| formula | case | method | remark | result |
|---|---|---|---|---|
| one He atom on free-standing graphene with a 21.8° tilt boundary of pentagons and heptagons | - | transition-state theory on r2SCAN+rVV10 | not checked against measurements; rough, by a factor of ten or more; no tunnelling | log10 of the permeation rate per pore in s⁻¹ from the gas at 1 bar and 25 °C -88.6; base-10 logarithm of the per-pore translocation prefactor in s⁻¹ from the gas phase at 1 bar and 25 °C 4.2; log10 of the permeation rate per pore in s⁻¹ from the gas at 1 bar and 400 °C -35.7; base-10 logarithm of the per-pore translocation prefactor in s⁻¹ from the gas phase at 1 bar and 400 °C 5.4 |
| one HCl molecule on free-standing monolayer h-BN with a ten-atom hole (two fused rings) whose 8 rim atoms each carry one H | the relaxed defect's two sides differ, and one is called the upper | transition-state theory on HSE06-D3(BJ) on r2SCAN+rVV10 geometries | not checked against measurements; rough, by a factor of ten or more; no tunnelling | log10 of the permeation rate per pore in s⁻¹ from the gas at 1 bar and 25 °C -0.3; log10 of the permeation rate per pore in s⁻¹ from the gas at 1 bar and 400 °C 3.1 |
| one Ar atom on free-standing monolayer h-BN with a divacancy | - | transition-state theory on RPBE-D3(0) on r2SCAN+rVV10 geometries | not checked against measurements; bonds of the sheet break open; rough, by a factor of ten or more; no tunnelling | log10 of the permeation rate per pore in s⁻¹ from the gas at 1 bar and 25 °C -52.7; log10 of the permeation rate per pore in s⁻¹ from the gas at 1 bar and 400 °C -20.1 |
| single nitrogen atom on a pristine suspended graphene membrane | - | transition-state theory on r2SCAN+rVV10 | not checked against measurements; bonds of the sheet break open; the atom probably desorbs more easily than it passes; rough, by a factor of ten or more; no tunnelling | log10 of the rate constant in s⁻¹ for crossing the barrier through the sheet from the landing site at 25 °C -62.9; log10 of the prefactor for crossing the barrier through the sheet in s⁻¹ (from where it lands, 25 °C) 12.7; log10 of the rate constant in s⁻¹ for crossing the barrier through the sheet from the landing site at 400 °C -20.5; log10 of the prefactor for crossing the barrier through the sheet in s⁻¹ (from where it lands, 400 °C) 13.0 |
| one O atom on free-standing monolayer h-BN with a single B vacancy | - | transition-state theory on r2SCAN+rVV10 | not checked against measurements; a lower path may be missing; only between two bound sites, not for getting free; leaving the opening costs more; rough, by a factor of ten or more; no tunnelling | log10 of the rate constant in s⁻¹ for crossing the barrier through the sheet from the landing site at 25 °C 4.5; log10 of the prefactor for crossing the barrier through the sheet in s⁻¹ (from where it lands, 25 °C) 12.8; log10 of the rate constant in s⁻¹ for crossing the barrier through the sheet from the landing site at 400 °C 9.2; log10 of the prefactor for crossing the barrier through the sheet in s⁻¹ (from where it lands, 400 °C) 12.8 |
| one Cl atom on free-standing pristine hexagonal bilayer SiO2 | - | transition-state theory on RPBE-D3(0) on r2SCAN+rVV10 geometries | not checked against measurements; the atom probably desorbs more easily than it passes; rough, by a factor of ten or more; no tunnelling | log10 of the rate constant in s⁻¹ for crossing the barrier through the sheet from the landing site at 25 °C -5.1; log10 of the rate constant in s⁻¹ for crossing the barrier through the sheet from the landing site at 400 °C 3.9 |
| one Xe atom on free-standing monolayer h-BN with a six-atom hole (one ring) whose 6 rim atoms each carry one H | - | transition-state theory on RPBE-D3(0) on r2SCAN+rVV10 geometries | not checked against measurements; rough, by a factor of ten or more; no tunnelling | log10 of the permeation rate per pore in s⁻¹ from the gas at 1 bar and 25 °C -37.5; log10 of the permeation rate per pore in s⁻¹ from the gas at 1 bar and 400 °C -13.4 |
| one He atom on free-standing monolayer 1H-MoS2 with two neighbouring S vacancies in the upper face | - | transition-state theory on rev-vdW-DF2 on r2SCAN+rVV10 geometries | not checked against measurements; rough, by a factor of ten or more; no tunnelling | log10 of the permeation rate per pore in s⁻¹ from the gas at 1 bar and 25 °C -79.8; log10 of the permeation rate per pore in s⁻¹ from the gas at 1 bar and 400 °C -31.7 |
| one Br atom on freestanding O-doped porous graphene (one C₆ ring removed, O substituting for the 6 rim atoms) | - | transition-state theory on r2SCAN+rVV10 | not checked against measurements; the atom probably desorbs more easily than it passes; rough, by a factor of ten or more; no tunnelling | log10 of the rate constant in s⁻¹ for crossing the barrier through the sheet from the landing site at 25 °C -10.7; log10 of the prefactor for crossing the barrier through the sheet in s⁻¹ (from where it lands, 25 °C) 11.6; log10 of the rate constant in s⁻¹ for crossing the barrier through the sheet from the landing site at 400 °C 1.7; log10 of the prefactor for crossing the barrier through the sheet in s⁻¹ (from where it lands, 400 °C) 11.6 |
| one Kr atom on free-standing monolayer h-BN with a six-atom hole (one ring) whose 6 rim atoms each carry one H | - | transition-state theory on RPBE-D3(0) on r2SCAN+rVV10 geometries | not checked against measurements; rough, by a factor of ten or more; no tunnelling | log10 of the permeation rate per pore in s⁻¹ from the gas at 1 bar and 25 °C -26.0; log10 of the permeation rate per pore in s⁻¹ from the gas at 1 bar and 400 °C -8.2 |
| free-standing graphene sheet with a six-atom vacancy (one ring), N substituted at its 6 edge sites and one Cl2 molecule on top | - | transition-state theory on RPBE-D3(0) on r2SCAN+rVV10 geometries | not checked against measurements; rough, by a factor of ten or more; no tunnelling | log10 of the permeation rate per pore in s⁻¹ from the gas at 1 bar and 25 °C -14.1; log10 of the permeation rate per pore in s⁻¹ from the gas at 1 bar and 400 °C -3.6 |
| individual N atom on a suspended, defect-free hexagonal bilayer SiO2 membrane | - | transition-state theory on r2SCAN+rVV10 | not checked against measurements; the atom probably desorbs more easily than it passes; rough, by a factor of ten or more; no tunnelling | log10 of the rate constant in s⁻¹ for crossing the barrier through the sheet from the landing site at 25 °C 6.0; log10 of the prefactor for crossing the barrier through the sheet in s⁻¹ (from where it lands, 25 °C) 10.9; log10 of the rate constant in s⁻¹ for crossing the barrier through the sheet from the landing site at 400 °C 8.8; log10 of the prefactor for crossing the barrier through the sheet in s⁻¹ (from where it lands, 400 °C) 10.9 |
| one Ne atom on free-standing monolayer 1H-MoS2 with O in place of one S of the upper face | - | transition-state theory on r2SCAN+rVV10 | not checked against measurements; bonds of the sheet break open; new bonds form within the sheet; assumes that the spin changes freely; rough, by a factor of ten or more; no tunnelling | log10 of the permeation rate per pore in s⁻¹ from the gas at 1 bar and 25 °C -136.7; base-10 logarithm of the per-pore translocation prefactor in s⁻¹ from the gas phase at 1 bar and 25 °C 5.8; log10 of the permeation rate per pore in s⁻¹ from the gas at 1 bar and 400 °C -57.0; base-10 logarithm of the per-pore translocation prefactor in s⁻¹ from the gas phase at 1 bar and 400 °C 6.1 |
| one F atom on unsupported pristine monolayer WS2 in the 1H phase | - | transition-state theory on r2SCAN+rVV10 | not checked against measurements; the atom probably desorbs more easily than it passes; rough, by a factor of ten or more; no tunnelling | log10 of the rate constant in s⁻¹ for crossing the barrier through the sheet from the landing site at 25 °C -48.5; log10 of the prefactor for crossing the barrier through the sheet in s⁻¹ (from where it lands, 25 °C) 11.4; log10 of the rate constant in s⁻¹ for crossing the barrier through the sheet from the landing site at 400 °C -15.1; log10 of the prefactor for crossing the barrier through the sheet in s⁻¹ (from where it lands, 400 °C) 11.4 |
| one Se atom on free-standing monolayer h-BN with a divacancy | - | transition-state theory on RPBE-D3(0) on r2SCAN+rVV10 geometries | not checked against measurements; bonds of the sheet break open; only between two bound sites, not for getting free; leaving the opening costs more; rough, by a factor of ten or more; no tunnelling | log10 of the rate constant in s⁻¹ for crossing the barrier through the sheet from the landing site at 25 °C 4.3; log10 of the rate constant in s⁻¹ for crossing the barrier through the sheet from the landing site at 400 °C 8.9 |
| single NO molecule on pristine free-standing 2D SiO2 (hexagonal bilayer) | - | transition-state theory on RPBE-D3(0) on r2SCAN+rVV10 geometries | not checked against measurements; rough, by a factor of ten or more; no tunnelling | log10 of the permeation rate per pore in s⁻¹ from the gas at 1 bar and 25 °C -7.9; log10 of the permeation rate per pore in s⁻¹ from the gas at 1 bar and 400 °C -0.7 |